Computed values

Formula, Space group, Functional, Incompressibility [GPa]
MnCuP, "P-62m, #189", r²SCAN, 103
Ni2MnFeH2Te2O12, "P2_1, #4", r²SCAN+U, 153
TiMnSi, "Pnma, #62", r²SCAN, 130
Ba3Mn2Ta2O12, "Pn-3m, #224", r²SCAN+U, 181